We ran r2SCAN on the fluorine–phosphorus complex (F(O)–P(Si)) in zircon-type HfSiO₄ (charge -4, C1 symmetry, local vibrational mode: the 3rd highest of 3, mostly of atoms other than the defect's P and F, in a phonon gap) (remark: may lie within the host's longitudinal optical band) and found that its normalized kinetic energy distribution (KED) weight of the O atom contributing most to the mode out of 5 nearby is 0.18, its normalized kinetic energy distribution (KED) weight in the mode for a neighboring O atom 1.67 Å away from the defect's P is 0.10, its normalized kinetic energy distribution (KED) weight in the mode for a neighboring O atom 2.61 Å away from the defect's F is 0.10, its kinetic energy distribution (KED) fraction for one silicon atom 2.13 Å from the defect's phosphorus is 0.10, its normalized kinetic energy distribution (KED) weight of the O atom contributing 2nd most to the mode out of 5 nearby is 0.10 and its fraction of the mode's kinetic energy on a nearby O atom (3rd largest contribution among 5 such atoms) is 0.08.
We ran r2SCAN on the phosphorus–nitrogen complex (P(N)–Nᵢ) in wurtzite GaN (P6₃mc, #186) (charge 0, Cs symmetry, local vibrational mode: the 3rd highest of 4, shared by the defect's N and P, in a phonon gap) and found that its fractional contribution of the defect's nitrogen atom to the kinetic energy of the mode is 0.47, its fractional contribution of the defect's phosphorus atom to the kinetic energy of the mode is 0.12, its squared amplitude of the normalised mass-weighted eigenvector on a Ga atom 1.90 Å from the defect N, larger of 2 such values is 0.11, its mode KE fraction on one Ga at 1.90 Å from defect N (lower of 2 values) is 0.11, its kinetic energy distribution (KED) fraction for one gallium atom 2.16 Å from the defect's phosphorus is 0.07 and its kinetic energy distribution (KED) fraction for one gallium atom 2.17 Å from the defect's phosphorus is 0.02.
When the carbon–yttrium complex (C(O)–Y(Al)) in sapphire (Al₂O₃) (charge +3, C1 symmetry, local vibrational mode: the highest of 2, mainly a stretch of O-C) is calculated with r2SCAN, the fractional contribution of the defect's carbon atom to the kinetic energy of the mode is 0.68, the normalized kinetic energy distribution (KED) weight in the mode for a neighboring O atom 1.41 Å away from the defect's C is 0.25, the normalized kinetic energy distribution (KED) weight in the mode for a neighboring O atom 1.44 Å away from the defect's C is 0.03 and the vibration angle of the defect's C atom with respect to the c-axis is 34 deg.
When As on Ga's site next to Si on Ga's site in zinc-blende GaAs (F-43m) (charge +1, Cs symmetry, local vibrational mode: the highest of 3, mainly a stretch of As-Si) is calculated with r2SCAN (remark: the cell may be too small), the fractional contribution of the defect's silicon atom to the kinetic energy of the mode is 0.81, the normalized kinetic energy distribution (KED) weight in the mode for a neighboring As atom 2.34 Å away from the defect's Si is 0.13, the normalized kinetic energy distribution (KED) weight in the mode for a neighboring As atom 2.37 Å away from the defect's Si is 0.03 and the angular deviation from ⟨111⟩ of the motion of the silicon atom in the defect is 9 deg.
We ran r2SCAN on the magnesium–sulfur complex (Mg(Ga)–S(O)) in monoclinic Ga₂O₃ (charge +3, at a 6-fold site of Ga and a 3-fold site of O, C1 symmetry, local vibrational mode: the 2nd highest of 2, mainly a stretch of O-S) (remark: may lie within the host's longitudinal optical band) and found that its proportion of the vibrational mode's kinetic energy carried by an O neighbour 1.60 Å away from the S of the defect (greater share of 2 such neighbours) is 0.47, its fractional contribution of the defect's sulfur atom to the kinetic energy of the mode is 0.30 and its KE(O)/KE(mode) for O at 1.60 Å from defect S (lower ratio of 2 such atoms) is 0.03.
We ran r2SCAN on the vacancy–hydrogen complex (V(S)–Hᵢ) in 2H-WS₂ (P6₃/mmc, #194) (2H polytype, at the measured lattice, charge -1, C3v symmetry, local vibrational mode: the highest of 2) (remark: the ground state's spin is unsure) and found that its fractional contribution of the defect's hydrogen atom to the kinetic energy of the mode is 0.99 and its vibration angle of the defect's H atom with respect to the c-axis is 1 deg.
When the phosphorus–tantalum complex (P(Se)–Ta(W)) in 2H-WSe₂ (2H polytype, at the measured lattice, charge 0, Cs symmetry, local vibrational mode: the 2nd highest of 3) is calculated with r2SCAN, the fractional contribution of the defect's phosphorus atom to the kinetic energy of the mode is 0.88, the kinetic energy distribution (KED) fraction for one tungsten atom 2.38 Å from the defect's phosphorus is 0.07, the kinetic energy distribution (KED) fraction for one tungsten atom 2.37 Å from the defect's phosphorus is 0.03 and the vibration angle of the defect's P atom with respect to the c-axis is 87 deg.
When the aluminum–phosphorus complex (Al(Zn)–P(Te)) in cubic ZnTe (charge 0, C3v symmetry, local vibrational mode: the 5th highest of 6 found about its light atoms, mostly of atoms other than the defect's P and Al, in a phonon gap) is calculated with r2SCAN (remark: the defect has a further local mode, which wasn't calculated; further local modes may be missing), the modal KE fraction (nearby Te, 4th highest value of 4) is 0.02.
When an aluminum self-interstitial in wurtzite AlN (charge +3, Cs symmetry, local vibrational mode: the 2nd highest of 2, mostly of atoms other than the defect's Al, in a phonon gap) is calculated with r2SCAN, the squared amplitude of the normalized mass-weighted eigenvector on one Al atom at a distance of 2.44 Å from the defect Al is 0.10, the fraction of the mode's kinetic energy on a nearby Al atom is 0.09, the fractional contribution of the defect's aluminum atom to the kinetic energy of the mode is 0.09, the fraction of the mode's kinetic energy on a nearby N atom (larger contribution of 2 such atoms) is 0.09, the squared amplitude of the normalized mass-weighted eigenvector on a nearby N atom (smaller value of 2 such atoms) is 0.06 and the normalized kinetic energy distribution (KED) weight in the mode for a neighboring N atom 2.14 Å away from the defect's Al is 0.04.
When vanadium incorporated on the silicon sublattice adjacent to a carbon self-interstitial in 4H-SiC (4H polytype, charge +3, Cs symmetry, local vibrational mode: the 3rd highest of 4, mostly of atoms other than the defect's C, in a phonon gap) is calculated with r2SCAN, the kinetic-energy fraction of the mode carried by the higher-contributing of 2 C atoms 1.41 Å from the defect's C is 0.58, the kinetic energy distribution (KED) fraction for one vanadium atom 1.84 Å from the defect's carbon is 0.04, the fractional contribution of the defect's carbon atom to the kinetic energy of the mode is 0.03 and the kinetic energy distribution (KED) fraction of the mode for C at 1.41 Å from the defect C (lower-share atom of 2) is 0.02.
When the aluminum–hydrogen complex (Al(Ge)–Hᵢ) in rutile GeO₂ (charge 0, C1 symmetry, local vibrational mode: the highest of 4, mainly a stretch of O-H) is calculated with r2SCAN, the fractional contribution of the defect's hydrogen atom to the kinetic energy of the mode is 0.94, the normalized kinetic energy distribution (KED) weight in the mode for a neighboring O atom 0.98 Å away from the defect's H is 0.06 and the vibration angle of the defect's H atom with respect to the c-axis is 89 deg.
When P on Ge's site next to P on Si's site in zinc-blende SiGe (F-43m) (an ordered alloy, charge 0, C3v symmetry, local vibrational mode: the only one, 2-fold degenerate) is calculated with r2SCAN, the kinetic energy distribution (KED) fraction of the mode for the defect P nearest Si is 0.49, the fraction of the mode's kinetic energy on a Si atom 2.25 Å from the defect's P atom (largest fraction among 3 such atoms) is 0.16, the 2nd largest fractional contribution to the mode kinetic energy among the 3 Si neighbours 2.25 Å away from the P of the defect is 0.16 and the 3rd largest fractional contribution to the mode kinetic energy among the 3 Si neighbors 2.25 Å away from the P of the defect is 0.16.
We ran r2SCAN on the phosphorus–phosphorus complex (P(Si)–P(Si)) in sinoite (Si₂N₂O) (charge 0, C1 symmetry, local vibrational mode: the 2nd highest of 2, mostly of atoms other than the defect's P, in a phonon gap) and found that its fraction of the mode's kinetic energy on a nearby N atom is 0.29, its normalized kinetic energy distribution (KED) weight in the mode for a neighboring N atom 1.68 Å away from the defect's P is 0.20, its normalized kinetic energy distribution (KED) weight in the mode for a neighboring N atom 1.67 Å away from the defect's P is 0.12 and its fractional contribution of the defect's phosphorus atom to the kinetic energy of the mode is 0.08.
When Si on Y's site next to interstitial H in cubic Y2O3 (Ia-3) (charge 0, C3 symmetry, local vibrational mode: the 4th highest of 4) is calculated with r2SCAN (remark: the structure may be metastable in r2SCAN), the highest single-atom kinetic energy fraction of the mode among 3 O neighbors at 1.68 Å from the defect Si atom is 0.28, the proportion of the vibrational mode's kinetic energy carried by an O neighbour 1.68 Å away from the Si of the defect (2nd greatest share of 3 such neighbours) is 0.28, the fractional contribution to the mode's kinetic energy from the 3rd largest contributor of 3 oxygen atoms 1.68 Å from the defect's silicon is 0.27 and the fractional contribution of the defect's silicon atom to the kinetic energy of the mode is 0.15.